Crystal, Symmetry, Case, Functional, Average volume per atom [Å3/atom]
Nb3O5, "Cm, No. 8", NM calculation, r²SCAN, 11.9